Calculated properties

[HSE06] hexagonal gallium mononitride, (P_N + Be_i) complex, charge +1, spin 1/2, about Cs symmetry, nucleus: P with 1 Be at 2.09 Å and 4 Ga at 2.24 to 2.26 Å, part of the defect, 2.09 Å from the atom with the most spin (remark: this charge is never the stable one; the isotropic part lacks core polarization): weakest principal phosphorus-31 hyperfine coupling = 45.5 MHz, intermediate-magnitude principal value of the ³¹P hyperfine tensor = 51.7 MHz, largest-magnitude eigenvalue of A(³¹P) = 69.5 MHz
[PBEsol on r2SCAN+rVV10 geometries] a shorted capacitor of monoclinic (P21/c) HfO2 (001) between RuAl(110) electrodes, 8 cation planes thick, clamped to the polar phase's lattice, twofold axis a along the polar phase's long axis, CsCl-type RuAl strained to fit the film, abrupt single-domain model (remark: not checked against measurements): magnitude of the out-of-plane electric field in the film = 0.3 MV/cm
[r2SCAN+rVV10] (Zn, Ti)-codoped w-GaN with Zn on 8.33% and Ti on 8.33% of cation sites, (0001) epitaxial film, +2% biaxial strain, alloy modeled by one Ga40Zn4Ti4N48 SQS, polarization reversal of 48 formula units along the lowest path found without constraints: V/N_cation at the transition state = 23.81 Å³, c/a ratio at the transition state = 1.588, theoretical E_gap (at the transition state) = 1.86 eV
[r²SCAN] a-In-Ga-O (cation ratio In:Ga = 1:5), Ga atom (bonded to 4 O; 3.23 Å from the defect) at an O vacancy holding one H (charge -1; as H on metal; the missing O was bonded to 1 In and 2 Ga; nearest metals Ga at 1.4 Å, Ga at 1.6 Å, In at 2.4 Å, Ga at 2.9 Å and Ga at 3.4 Å) (remark: not checked against measurements; a learned potential made the glass; metals trap two of the electrons, and in HSE06 such forms are almost never as stable as charge +1; without the cell's charged background, about 0.2 eV higher per unit of positive charge; with the core hole its sign may differ): initial-state Ga 1s core-level shift (CLS) from the mean Ga binding energy in the defect-free film = -0.76 eV, initial-state contribution to the Ga 1s binding energy shift, referenced to the same atom with no defect present = -0.07 eV
[r²SCAN] a-In-Zn-O (cation ratio In:Zn = 5:1), O atom (bonded to 2 In and 1 Zn; 3.30 Å from the defect) at interstitial H (charge -1; as H on metal; nearest metals In at 1.9 Å, In at 2.0 Å, In at 2.8 Å, Zn at 3.0 Å and In at 3.2 Å) (remark: such values missed their lab check; a learned potential made the glass; usually not the lowest form at this charge; includes a lasting rearrangement of the glass): ¹⁷O quadrupolar coupling constant C_Q = 6.37 MHz, quadrupole asymmetry parameter η = 0.58
[r2SCAN on HSE06 geometries] α-aluminum(III) oxide (R-3c), (Ca_Al + Hf_Al) complex, charge -1, spin 1/2, about C3 symmetry, nucleus: Hf with 6 O at 2.06 to 2.13 Å, part of the defect and with the most spin (remark: hardly checked against measurements for such a metal; the orbital term is left out, and may be large; the isotropic part lacks core polarization): Hf-177 isotropic HFCC = 78.4 MHz, ¹⁷⁷Hf anisotropic hyperfine parameter b (A∥ = a + 2b) = 8.89 MHz
[collision-limit rate theory on PW6B95-D3(BJ)//ωB97X-D3(BJ)] homogeneous gas-phase protolytic reaction between AlF3 and CH3CH2OH producing Al(CH3CH2O)F2 and HF (remark: the same calculation in ωB97M-V missed its lab check on rates; no saddle was found, and the real rate may be far lower; the pair may be trapped as a complex): upper bound on log10(k_∞/cm³ molecule⁻¹ s⁻¹) at 100 °C = -15.0, upper bound on log10(k_∞/cm³ molecule⁻¹ s⁻¹) at 200 °C = -13.9, upper bound on log10(k_∞/cm³ molecule⁻¹ s⁻¹) at 300 °C = -13.1, upper bound on log10(k_∞/cm³ molecule⁻¹ s⁻¹) at 400 °C = -12.6
[r2SCAN+rVV10] one Si atom on free-standing graphene with a six-atom hole (one ring) (remark: barely checked against measurements): E_ads at the preferred site (vs. isolated atom, > 0 if bound) = 6.96 eV, ΔE vs a pristine-sheet adatom (deepest site) = -6.39 eV
[r2SCAN+rVV10 with HSE06 band edges] zinc-blende GaSb (F-43m), interstitial Au (remark: a lower state may be missing; a further charge may be stable): highest thermodynamically stable charge state = 1 e, q_min (lowest stable charge state) = 0.00 e
[r²SCAN] sphalerite-structure ZnO:(Na,Ga) with 8.33 at.% Na and 8.33 at.% Ga relative to all cations, zero stress, one Zn40Na4Ga4O48 special quasirandom structure (SQS) (remark: not checked against measurements): a-axis lattice parameter = 4.579 angstrom
[PBEsol on HSE06 geometries] monoclinic zirconium(IV) oxide, (C_O + Ta_Zr) complex, charge 0, spin 1/2, on the O site with 4 Zr at a mean 2.21 Å, about C1 symmetry, nucleus: Zr with 6 O at 2.04 to 2.29 Å and 1 C at 2.35 Å, 2.35 Å from the atom with the most spin (remark: this charge is never the stable one): Voronoi atomic spin population ρ = 0.073 electrons
[ωB97X-D3(BJ)] the gas-phase insertion MoCp2Cl2 + SiCl2 → Mo(SiCl3)Cp2Cl: d(Mo–Cl) of the broken bond in the product = 3.90 angstrom, Mayer bond order of the broken Mo-Cl bond in the product = 0.03, distance between the newly bonded Mo and Si atoms in the product = 2.48 angstrom, Mayer bond order (MBO) of the newly formed Mo–Si bond in the product = 0.85, distance between the newly bonded Si and Cl atoms in the product = 2.07 angstrom, Mayer bond order (MBO) of the newly formed Si–Cl bond in the product = 1.13
[LAK on r2SCAN geometries] amorphous In-Ga-Zn-O (In:Ga:Zn = 1:2:1), O atom (bonded to 3 In at 2.07 to 2.20 Å), quenched, defect-free, sample ID 5 (remark: such values missed their lab check; a learned potential made the glass): ¹⁷O quadrupolar coupling constant C_Q = 4.27 MHz
[HSE06-D3(BJ)//r2SCAN+rVV10] otherwise H-terminated Ge(001)-(2×1), reaction Cl* + H* → HCl(g) (recombinative desorption) at facing atoms of two dimer rows (Ge-Cl and Ge-H), lateral cell area of 2.56 nm² (remark: r2SCAN+rVV10 missed its lab check on barriers; a spin crossing wasn't calculated; a state with two lone dangling bonds may have a lower, spin-polarized form; no saddle was found): activation barrier = 2.43 eV
[PBEsol] silicon(IV) oxide (P4_12_12), α-cristobalite, uniaxial tension along [110], other stresses relaxed (remark: the same calculation in r2SCAN missed its lab check; in r2SCAN an instability sets in before the peak): ideal strength in tension (first peak of the true stress vs. strain curve) = 60.9 GPa
[ωB97M-V/SMD//B3LYP-D4] second intermediate in the aqueous cleavage of the Si-O bond of Si(OH)F2-OH by HF with HCl, 3 further explicit waters, etchant at 1 mol/L, its parts already together, associative path; at this point: adduct: WBI(Si–O_leaving) = 0.43, net atomic charge of the silicon centre from intrinsic atomic orbitals = 2.05 e, IAO charge on the leaving O = -0.71 e
[RPBE] F at the coincidence interface of Cu(111) with Ta-terminated trigonal Ta2N(0001), one solute atom per 0.72 nm², matched at 13:9 surface cells, rotated by 13.9°, Ta2N strained by -1.2% and -1.2% (remark: not checked against measurements; an idealized interface, with no sites tried inside the Ta2N): energy change on moving the solute from a substitutional site in bulk Cu to the most stable segregation site = -1.02 eV
[PBEsol on rescaled RPBE geometries] elemental iron (Im-3m), B–vacancy complex, FM spin configuration (remark: not checked against measurements): log10 of the vacancy concentration per host atom required to trap 50% of the B at 100 °C = -40.2, log10 of the vacancy concentration per host atom required to trap 50% of the B at 400 °C = -22.7, log10 of the vacancy concentration per host atom required to trap 50% of the B at 800 °C = -14.7
[r2SCAN ΔSCF] W(110)/a-HfO2/W(110) stack with 6.2 extra O atoms per nm², O atom (bonded to 4 Hf at 2.08 to 2.50 Å; 2.6 Å from the defect's centre; 3.7 Å into the amorphous HfO2 from the electrode's outer plane) at interstitial O (1.4 Å outside the electrode's outer plane) in a stack (remark: atoms' shifts narrowly missed their lab check; one small model of the interface; the stack has a lower, rebuilt form): O 1s core-level shift relative to the same atom in the defect-free structure = 0.01 eV
[DD-r2SCAN] zincite (zinc monoxide), Se_O defect, spin state with total moment 0 μB for defect charge +2 and 1 μB for defect charge +1 (remark: from an extrapolated curve; such values missed their lab check): relaxation energy in charge state +2, from the equilibrium geometry of charge state +1 = 1.43 eV, relaxation energy in charge state +1, from the equilibrium geometry of charge state +2 = 2.60 eV
[RPBE on r2SCAN geometries] Mo3Si (Pm-3n), Ge on Mo's site (remark: not checked against measurements): Ge impurity formation energy, referenced to bulk Ge and bulk Mo = 1.97 eV
[PBEsol] iridium (Fm-3m), tin as a solute on the (111) face, substitutional Sn in the topmost Ir layer at the base of a close-packed step (type B, triangular microfacet), Sn–Sn spacing 8.1 Å along the step, unreconstructed vicinal (332) with 12.5 Å terraces (remark: converged only to about 0.04 eV): ΔΦ relative to the clean surface = -0.06 eV
[optB88-vdW on rev-vdW-DF2 geometries] bare RuAl(110), ordered monolayer of the carboxylic acid C13H10O2 (R-COOH → RCOO* + ½ H2, R = biphenyl-4-yl), 3.99 molecules per nm², 2 per cell (remark: not checked against measurements; r2SCAN+rVV10's magnetism here may be an artefact): grafting energy per molecule from the vapour onto the ungrafted surface (favourable when negative) = -2.29 eV
[LC-ωPBE-D3(BJ)/SMD//B3LYP-D4] aqueous F⁻ etching of the Si-N bond in the SiF2-NH segment of the cyclic silicon nitride model cluster SiF2NH(SiH2NH)3, 3 additional explicit water molecules, 1 M etchant, associative mechanism (remark: this method missed its lab check): free-energy change at 25 °C on going from the isolated reactants to the third transition state (formation of the Si-F bond) = 57.8 kJ/mol, ΔG(INT4) vs. separated reactants (adduct, 25 °C) = 9.0 kJ/mol, free energy of the Si–N bond-breaking transition state TS4 relative to the isolated reactants at 25 °C = 31.5 kJ/mol, Gibbs free energy of the product complex relative to the separated reactants at 25 °C = -23.3 kJ/mol
[HSE06] interstitial O near the a-SiO2/a-InGaZnO4 interface (model 2), 5.2 Å inside a-InGaZnO4 from interface 2, coordinated by 1 O (q = +2) or by 1 Si and 2 Zn (q = -2), E_F = E_V of a-InGaZnO4, O2 molecule reference (remark: one site in one model; the defect moves or rebonds away from this site; not checked against measurements): formation energy, charge state 0 = 1.25 eV
[RPBE on rescaled PBEsol geometries] nickel monoaluminide (Pm-3m), atomic carbon adsorbed on the (110) surface, unreconstructed stepped (5 4 -1) slab, [1-11]-oriented steps, terraces 10.5 Å wide, one C adatom every 9.9 Å along the step, bound at the step base to 1 Ni and 1 Al and on the terrace to 1 Ni and 1 Al (remark: not checked against measurements): relative energy ΔE with respect to the most favorable terrace site = 0.25 eV
[r2SCAN ΔSCF] amorphous In-Ga-Zn-O (In:Ga:Zn = 2:1:1), In atom (neighbours O at 2.07, 2.11, 2.11, 2.18 and 2.31 Å; nearest metal In at 3.27 Å; 2.18 Å from the defect) at an O vacancy (charge +2; the missing O was bonded to 3 In and 1 Zn; nearest metals In at 2.2 Å, In at 2.4 Å, In at 2.4 Å, Zn at 2.9 Å and Ga at 3.5 Å) (remark: not checked against measurements; a learned potential made the glass; includes a lasting rearrangement of the glass; without the cell's charged background, about 0.2 eV higher per unit of positive charge): core-electron binding energy shift ΔCEBE of In 3d from the In mean in the defect-free film = 0.28 eV
[HSE06 + transition-state theory with r2SCAN prefactors] amorphous indium gallium oxide (In:Ga = 1:2 in atomic ratio) with interstitial hydrogen, N = 180 atoms, sample 1 (remark: a learned potential made the glass; the activation energy is too high, to judge by measurements): log₁₀(D / cm² s⁻¹) in charge state +1 at 100 °C = -19.1, log₁₀(D / cm² s⁻¹) in charge state +1 at 200 °C = -15.5, log₁₀(D / cm² s⁻¹) in charge state +1 at 300 °C = -13.1, log₁₀(D / cm² s⁻¹) in charge state +1 at 400 °C = -11.4
[r2SCAN+rVV10] Mo_Al near the interface of monolayer MoS2 capped with amorphous Al2O3, 2.3 Å from interface 1 in a-Al2O3, coordinated by 4 O (remark: one site in one model; one charge is only metastable; the same calculation in HSE06 missed its lab check): +1/0 transition energy above the valence-band top of single-layer MoS2 = 2.16 eV
[r2SCAN+rVV10] hydroxylated rutile SnO2 (110) surface with terminal and bridging OH densities of 4.7 and 4.7 nm⁻² respectively, reaction O-H* + O-SnCl3* → (O)2SnCl2* + HCl (later ligand exchange; following O-H* + SnCl4 → O-SnCl3* + HCl; the grafted Sn is bonded to one O and one OH of the surface), lateral cell area of 1.29 nm² (remark: sensitive to the slab's thickness): q_B(reacting O, TS) = -1.25 e, q_B(reacting H, TS) = 0.48 e, q_B(reacting Sn, TS) = 2.27 e, q_B(reacting Cl, TS) = -0.51 e
[r2SCAN with semicore states] a-In-Ga-O (cation ratio In:Ga = 3:1), In atom (bonded to 7 O at 2.08 to 2.64 Å), quenched, defect-free, sample ID 8 (remark: such values missed their lab check, which had only other elements; a learned potential made the glass): C_Q (e²qQ/h) of ¹¹⁵In = -137 MHz
[r²SCAN] interstitial H near the orthorhombic HfO2(100)/amorphous SiO2 interface, o-HfO2, d = 6.1 Å from interface 2, coordinated by 1 O for q = +1 and by 2 Hf for q = -1 (remark: one site in one model; its depth differs with its charge; the same calculation in HSE06 missed its lab check): (+1/-1) charge transition level above the VBM of orthorhombic HfO2 = 3.16 eV